## tetragonal SnO, (F_O + K_Sn) complex, charge 0, atom: F with 3 Sn at 2.31 to 2.37 Å, 1 K at 2.53 Å and 4 O at 2.61 to 2.83 Å, part of the defect
HSE06 ΔSCF on r2SCAN geometries results
remark: such values missed their lab check, which had only other elements
F 1s BE shift referenced to the fluorine-on-oxygen defect with charge +1: -0.44 eV

## CH₃–Si(111) with 100% coverage of the atop sites, F atom (bonded to Si of the surface) of reacted XeF2 (split into Xe (with no bond to the surface), CH3F (with CH3 from the slab, with no bond to the surface) and F (on Si)), coverage 0.87 per nm²
r2SCAN on r2SCAN+rVV10 geometries results
remark: other products may be lower
net Bader charge of the fluorine atom in the ground state: -0.89 e
atoms-in-molecules (AIM) charge on F with the core vacancy present and its charge counted: -0.08 e
gain in QTAIM electron population of the adsorbate due to the core hole (exaggerates the charge transfer): 0.19

## InGaZnO4 (R3m) with Br on 2.78% of the O sites (1.4×10²¹ cm⁻³), crystal with Ga and Zn in separate layers, periodic array of neutral dopants, site beside 1 Ga and 3 Zn, at the undoped r2SCAN lattice, site symmetry m, no spin-orbit coupling
TASK on r2SCAN geometries results
remark: the same calculation in HSE06 missed its lab check
calculated energy gap change of the dopant-free host with an equal number of excess electrons in a homogeneous neutralizing background: -0.034 eV
increase in the optical gap ΔE_g,opt (undoped host, equal electron density in jellium): 1.243 eV
electron optical effective mass (undoped host, same electron concentration, jellium background): 0.473 m₀
unscreened plasma frequency of the undoped host with the same number of electrons in a jellium background: 1.99 eV

## BN (space group F-43m), Cr on B's site, charge +1, spin 1, about Td symmetry, nucleus: B with 4 N at 1.56 to 1.57 Å, 3.62 Å from the atom with the most spin, mean of 6 alike
HSE06 hybrid DFT results
e²qQ/h for ¹¹B: -0.12 MHz
net unpaired spin inside the atomic Voronoi polyhedron: 0.000 electrons

## Q³ α-cristobalite SiO₂(101) surface (4.9 SiOH nm⁻²), band of the bend of OH bonded to Hf and Si (mixed with the Si-O stretch of O bonded to Hf and Si; 2 modes per cell) at the reacting site after the step O-HfCl3* + MeNH2 → O-HfCl2(NHMe)* + HCl (earlier: HfCl4 binds at O-H and loses Cl as HCl), 1.6 nm² cell
r2SCAN+rVV10 results
remark: the product may have lower forms
proportion of the band due to the named motion: 38 %

## bare TiN(100), ordered monolayer of the sulfonic acid C10H5F17O3S (R-SO3H → RSO3* + ½ H2, R = 1H,1H,2H,2H-perfluorodecyl), 3.74 molecules per nm², 2 per cell
BEEF-vdW on rev-vdW-DF2 geometries results
remark: not checked against measurements
average reaction energy per adsorbate (uncoated surface and gas as reference, negative = favourable): -3.35 eV
Φ_bare: 3.14 eV

## monoclinic HfO₂, (Ca_Hf + Si_Hf) complex, charge -1, spin 1/2, about C1 symmetry, nucleus: O with 1 O at 2.10 Å and 3 Hf at 2.10 to 2.15 Å, 2.1 Å from the atom with the most spin
HSE06 hybrid DFT results
remark: this charge is never the stable one
site-projected net spin of p character (PAW sphere): 0.407 electrons

## interstitial carbon near the 4H-SiC(11̄00)/SiO₂ interface, 1.2 Å into the amorphous SiO2 from interface 2, bonded to 1 C + 3 Si at charge +2, bonded to 4 Si at charge -2, Fermi level at the VBM of 4H-SiC, against graphite
r2SCAN meta-GGA results
remark: one site in one model; includes a wider rearrangement of the stack; the defect moves or rebonds away from this site; not checked against measurements
defect formation energy in charge state +1: 1.65 eV
defect formation energy in charge state -1: 3.83 eV
defect formation energy in charge state -2: 6.60 eV

## N-modified Mo(110) (10.7 N nm⁻² added to the bare surface), recoil ejection of N from the surface, kick along the outward normal to the N atom, which has 3 N-Mo bonds to the surface and lies 0.33 Å below the highest atom, 0.84 nm² cell at 0 K, one trajectory after a recoil of 10.2 eV
r2SCAN molecular dynamics results
potential energy gain after 47.65 fs: 6.80 eV
potential energy gain after 61.56 fs: 7.42 eV

## zircon-type ZrSiO₄, V_Si, charge 0, spin 1, about C1 symmetry, nucleus: Zr with 8 O at 2.03 to 2.46 Å, 3.39 Å from the atom with the most spin
HSE06 hybrid DFT results
remark: a lower, rearranged state exists; the state is in doubt
C_Q(⁹¹Zr): -46.0 MHz
EFG asymmetry parameter η: 0.25
net unpaired spin inside the atomic Voronoi polyhedron: 0.007 electrons
s-orbital spin population in the atom's PAW sphere: 0.001 electrons
site-projected net spin of p character (PAW sphere): 0.001 electrons
d contribution to the site's PAW-sphere spin magnetisation: 0.002 electrons

## monoclinic ZrO₂ (space group P2₁/c, No. 14), (Nb_Zr + V_O) complex, charge 0, spin 1/2, on the O site with 4 Zr at a mean 2.21 Å, about C1 symmetry, nucleus: Zr with 6 O at 2.03 to 2.31 Å, 3.35 Å from the atom with the most spin
r2SCAN on HSE06 geometries results
remark: not checked against measurements
C_Q(⁹¹Zr): -28.3 MHz

## gaseous HfC16H38N2O4, the monomer of Hf2(C7H17N2O)2(OiPr)6 (C7H17N2O has SMILES CN(C)CC([O-])CN(C)C), from the crystal with space group C2/c, 4 formula units per primitive cell, hypothetical packing copied from the Zr analogue, an ordered model of a disordered crystal
rev-vdW-DF2 results
dipole moment: 2.94 D

## gas-phase ion-pair formation e⁻ + CrCp(OH) → Cr(OH)⁺ + Cp⁻ + e⁻
CCSD(T)//ωB97X-D3(BJ) results
remark: not checked against measurements
reaction threshold energy from thermochemistry at 0 K: 9.31 eV

## cubic Y₂O₃ (space group Ia3̄, No. 206), Ca_Y, charge 0, spin 1/2, on the Y site with 6 O at a mean 2.28 Å, about C1 symmetry
HSE06 hybrid DFT results
remark: a lower, rearranged state exists
sum of Ca atomic spin populations: 0.00 electrons
sum of O atomic spin populations: 1.02 electrons
sum of Y atomic spin populations: -0.03 electrons

## interface model of orthorhombic Hf₀.₅Zr₀.₅O₂(100) on a-SiO₂, O vacancy with added N (charge +3; spin moment 2 μB; 0.1 Å into the orthorhombic Hf0.5Zr0.5O2 from the interface; nearest its centre are N at 0.0 Å, O at 1.2 Å and Hf at 2.2 Å) in a stack
PBEsol on HSE06 geometries results
remark: atoms' shifts narrowly missed their lab check; one small model of the interface; the alloy is an ordered stand-in; includes a wider rearrangement of the stack; atoms move off their sites
initial-state contribution to the defect-induced O 1s binding-energy shift of an atom 3.3 Å from the defect's center: 0.62 eV
initial-state contribution to the defect-induced O 1s binding-energy shift of an atom 3.4 Å from the defect's center: 0.69 eV
initial-state contribution to the defect-induced Si 2p binding-energy shift of an atom 3.4 Å from the defect's center: 0.89 eV
initial-state contribution to the defect-induced Si 2p binding-energy shift of an atom 3.5 Å from the defect's center: 0.47 eV

## NH₂/NH-terminated β-Si₃N₄(0001) (6.0 NH₂ nm⁻², 6.0 NH nm⁻²), band of the N-H stretch of hydrogen-bonded NH bonded to two Si (one mode per cell) at the reacting site after the step N-H* + B2H6 → N-B2H5* + H2, 1.5 nm² cell
DFT (PBEsol) results
remark: the product may have lower forms
average length of the stretching bonds: 1.046 Å